We ran PBEsol + Landauer transport on the fcc Al(111) / 8 N atoms per nm² / fcc Al(111) junction (listed from the bottom up, close-packed rows parallel, the two leads aligned) (remark: the same calculation in r2SCAN missed its lab check on sharp joins of pure metals; an idealized interface) and found that its area-normalized resistance is 0.822 fΩ m², its mean electron reflectance is 54.8 % and its Landauer conductance per unit area is 0.6667 ×10¹⁵ S/m². We ran PBEsol + Landauer transport on the C54 TiSi2(001) / 4 atomic planes of bcc W(110) / C54 TiSi2(001) junction (lowest layer first, 2D unit cells matched 4:11:4, largest strain 2.2%, 13° then 13° between close-packed rows of neighboring crystals, shortest axis a, longest axis c) (remark: the same calculation in r2SCAN missed its lab check on sharp joins of pure metals; an idealized interface) and found that its area-normalized resistance is 2.86 fΩ m², its mean electron reflectance is 60.3 % and its Landauer conductance per unit area is 0.2111 ×10¹⁵ S/m². When the body-centred cubic W(110) / C / body-centred cubic W(110) stack with C at 12.3 × 10¹⁴ cm⁻² (bottom-up layer sequence, 0° between close-packed rows) is calculated with r2SCAN + Landauer transport (remark: this method missed its lab check on sharp joins of pure metals; an idealized interface), the area-normalized resistance is 1.33 fΩ m², the mean electron reflectance is 51.6 % and the Landauer conductance per unit area is 0.3872 ×10¹⁵ S/m². We ran PBEsol + Landauer transport on the N-terminated rock-salt TaN(111) / C54 TiSi2(001) junction (lowermost crystal listed first, lattice-matched at 7:3 surface cells with up to 0.3% strain, close-packed rows rotated in plane by 18° from the preceding crystal's, axes a, b, c in order of increasing length) (remark: the same calculation in r2SCAN missed its lab check on sharp joins of pure metals; an idealized interface) and found that its area-normalized resistance is 3.29 fΩ m², its mode-averaged reflection probability of electrons injected from the bottom TaN electrode is 86.9 %, its R̄ for electrons incident from the upper TiSi₂ is 58.9 % and its Landauer conductance per unit area is 0.2216 ×10¹⁵ S/m². We ran r2SCAN + Landauer transport on the bcc Mo(110)/CsCl-type OsAl(110) interface (stack given from the bottom up, 4/2 in-plane cell matching, maximum strain 2.6%, parallel close-packed rows) (remark: this method missed its lab check on sharp joins of pure metals; an idealized interface) and found that its area-normalized resistance is 2.83 fΩ m², its mean electron reflectivity seen from the lower Mo is 77.6 %, its R̄ for electrons incident from the upper OsAl is 78.5 % and its Landauer conductance per unit area is 0.2759 ×10¹⁵ S/m². When the CsCl-type RuAl(110) / 4 atomic planes of hcp Ti(0001) / CsCl-type RuAl(110) junction (listed from the bottom up, matched at 6:10:6 surface cells, strained by up to 1.1%, each crystal's close-packed rows turned from the last one's by 19° then 19°) is calculated with LAK + Landauer transport (remark: the same calculation in r2SCAN missed its lab check on sharp joins of pure metals; an idealized interface), the area-normalized resistance is 4.25 fΩ m², the mean electron reflectance is 85.3 % and the Landauer conductance per unit area is 0.2009 ×10¹⁵ S/m². When the asymmetric 40° grain boundary (8 -5 2)/(1 -3 1) in L10 TiAl is calculated with LAK + Landauer transport (remark: the same calculation in r2SCAN missed its lab check on pure metals' clean boundaries; a form of nearly equal energy has another resistance; without spin, though a magnetic state lies lower), the area-normalized resistance is 1.79 fΩ m², the average electron reflection coefficient, incident from the (8 5̄ 2) grain is 59.8 %, the average electron reflection coefficient, incident from the (1 3̄ 1) grain is 60.1 % and the Landauer conductance per unit area is 0.3359 ×10¹⁵ S/m². When the Σ13 (510)[001] symmetric tilt grain boundary in θ-CuAl2 is calculated with r2SCAN + Landauer transport (remark: this method missed its lab check on pure metals' clean boundaries; may include another fault beside the boundary; a lower structure may exist), the area-normalized resistance is 0.737 fΩ m², the mean electron reflectance is 40.8 % and the Landauer conductance per unit area is 0.5534 ×10¹⁵ S/m². We ran r2SCAN + Landauer transport on the rocksalt-TiN(001)/fcc-Cu(111) interface (bottom-up sequence, lattice matching 3:5 (surface cells), largest strain 1.7%, in-plane rotation of close-packed rows 14° per successive crystal) (remark: this method missed its lab check on sharp joins of pure metals; an idealized interface) and found that its area-normalized resistance is 1.51 fΩ m², its mean electron reflectance is 62.9 % and its Landauer conductance per unit area is 0.4159 ×10¹⁵ S/m². When the Σ3 (110) twist grain boundary in fluorite CoSi2 is calculated with r2SCAN + Landauer transport (remark: this method missed its lab check on pure metals' clean boundaries), the area-normalized resistance is 1.78 fΩ m², the mean electron reflectance is 58.7 % and the Landauer conductance per unit area is 0.3302 ×10¹⁵ S/m². When the fcc-Cu(111)/bcc-Ta(110) (7 ML)/fcc-Cu(111) junction (films in order from the bottom, supercell of 14/10/14 surface cells, strained ≤ 2.1% to match, close-packed rows of each film at 9° then 9° to those of the film below, no misorientation between the two leads) is calculated with PBEsol + Landauer transport (remark: the same calculation in r2SCAN missed its lab check on sharp joins of pure metals; an idealized interface), the area-normalized resistance is 1.27 fΩ m², the mean electron reflectance is 58.5 % and the Landauer conductance per unit area is 0.4626 ×10¹⁵ S/m². We ran PBEsol + Landauer transport on the Mo-terminated A15 Mo3Al(001) / 8.2 Cl atoms per nm² / AlMo2-terminated A15 Mo3Al(001) junction (bottom-up layer sequence, 0° between close-packed rows) (remark: the same calculation in r2SCAN missed its lab check on sharp joins of pure metals; an idealized interface; a lower structure may exist) and found that its area-normalized resistance is 3.35 fΩ m², its mean electron reflectance is 65.1 % and its Landauer conductance per unit area is 0.1940 ×10¹⁵ S/m². When the bcc W(110) / D023 Al3Zr(114) junction (bottom-up sequence, lattice matching 16:2 (surface cells), largest strain 1.6%, in-plane rotation of close-packed rows 15° per successive crystal) is calculated with PBEsol + SOC + Landauer transport (remark: the same calculation in r2SCAN missed its lab check on sharp joins of pure metals; an idealized interface), the area-normalized resistance is 2.67 fΩ m², the mean electron reflectivity seen from the lower W is 71.0 %, the R̄ for electrons incident from the upper Al₃Zr is 44.0 % and the Landauer conductance per unit area is 0.2155 ×10¹⁵ S/m². We ran PBEsol + Landauer transport on the fcc-Al(111)/bcc-Ta(110) (4 ML)/fcc-Al(111) junction (lowest layer named first, shared in-plane supercell holding 6:5:6 surface cells, peak strain 3.1%, angle between close-packed rows across the lower interface 19°, across the upper 19°, metal on the two sides in twinned orientations) (remark: the same calculation in r2SCAN missed its lab check on sharp joins of pure metals; an idealized interface) and found that its area-normalized resistance is 1.60 fΩ m², its mean electron reflectance is 70.6 % and its Landauer conductance per unit area is 0.4418 ×10¹⁵ S/m². We ran r2SCAN + Landauer transport on the fcc Rh(111) / about 10 Å of melt-quenched Ti3SiN4 / fcc Rh(111) junction (mean of 3 small samples, listed from the bottom up, close-packed rows parallel, the two leads aligned) (remark: this method missed its lab check on sharp joins of pure metals; a learned potential made the glass) and found that its area-normalized resistance is 12.2 fΩ m². We ran r2SCAN + Landauer transport on two hcp ruthenium(0001) electrodes joined by 12.3 nitrogen atoms per square nanometre (bottom-up layer sequence, 0° between close-packed rows) (remark: this method missed its lab check on sharp joins of pure metals; an idealized interface) and found that its area-normalized resistance is 1.12 fΩ m², its mean electron reflectance is 65.5 % and its Landauer conductance per unit area is 0.5857 ×10¹⁵ S/m². When the metal-to-metal interface of fcc Ir(111) with an interfacial Cl dose of 6.9 × 10¹⁴ at/cm² (written bottom/top, close-packed rows ∥, the two leads aligned with each other) is calculated with PBEsol + SOC + Landauer transport (remark: the same calculation in r2SCAN missed its lab check on sharp joins of pure metals; an idealized interface), the area-normalized resistance is 0.897 fΩ m², the mean electron reflectance is 61.9 % and the Landauer conductance per unit area is 0.6900 ×10¹⁵ S/m². When the symmetric tilt boundary on the (112̄4) plane of hcp zirconium, rotation axis [11̄00] is calculated with r2SCAN + Landauer transport (remark: this method missed its lab check; a lower structure may exist; may depend on the cell's size; the boundary changed form in its last relaxation), the area-normalized resistance is 5.27 fΩ m², the mean electron reflectance is 74.6 % and the Landauer conductance per unit area is 0.1414 ×10¹⁵ S/m². We ran r2SCAN + Landauer transport on the CsCl-type RhAl(110) / one sheet of graphene / CsCl-type RhAl(110) junction (layers listed bottom up, coincidence at 5:12:5 surface cells, strain ≤ 0.6%, successive twists 5° then 5° between close-packed directions, zigzag direction for the 2D sheet) (remark: this method missed its lab check on sharp joins of pure metals; an idealized interface) and found that its area-normalized resistance is 103 fΩ m², its mean electron reflectance is 97.7 % and its Landauer conductance per unit area is 0.009461 ×10¹⁵ S/m². When the Σ19 (116)[1-10] symmetric tilt grain boundary in CsCl-type RhAl is calculated with r2SCAN + Landauer transport (remark: this method missed its lab check on pure metals' clean boundaries; may not be converged), the area-normalized resistance is 2.36 fΩ m², the mean electron reflectance is 52.1 % and the Landauer conductance per unit area is 0.2203 ×10¹⁵ S/m². We ran PBEsol + Landauer transport on the CsCl-type RuSi(110) / 3.3 O atoms per nm² / CsCl-type RuSi(110) junction (listed from the bottom up, close-packed rows parallel) (remark: the same calculation in r2SCAN missed its lab check on sharp joins of pure metals; an idealized interface; a lower structure may exist) and found that its area-normalized resistance is 3.02 fΩ m², its mean electron reflectance is 57.5 % and its Landauer conductance per unit area is 0.1904 ×10¹⁵ S/m². When the (551̄)/(117) asymmetric tilt interface between two fcc Ag grains in the Σ3 misorientation about [11̄0] is calculated with PBEsol + Landauer transport (remark: the same calculation in r2SCAN missed its lab check; a lower structure may exist), the area-normalized resistance is 0.113 fΩ m², the average electron reflection coefficient, incident from the (551̄) grain is 11.0 %, the average electron reflection coefficient, incident from the (117) grain is 7.20 % and the Landauer conductance per unit area is 0.8006 ×10¹⁵ S/m². When the asymmetric 61.9° grain boundary (1 -5 5)/(-7 -1 1) (Σ17) in L12 Al3Lu is calculated with PBEsol + Landauer transport (remark: the same calculation in r2SCAN missed its lab check on pure metals' clean boundaries; may depend on the cell's size), the area-normalized resistance is 1.73 fΩ m², the average electron reflection coefficient, incident from the (1 5̄ 5) grain is 50.9 %, the average electron reflection coefficient, incident from the (7̄ 1̄ 1) grain is 51.1 % and the Landauer conductance per unit area is 0.2953 ×10¹⁵ S/m². When the Σ3 (55-7)/(-1-13)[1-10] asymmetric tilt grain boundary in fcc Cu is calculated with LAK + Landauer transport (remark: the same calculation in r2SCAN missed its lab check), the area-normalized resistance is 0.119 fΩ m², the average electron reflection coefficient, incident from the (557̄) grain is 11.2 %, the average electron reflection coefficient, incident from the (1̄1̄3) grain is 12.5 % and the Landauer conductance per unit area is 0.9908 ×10¹⁵ S/m².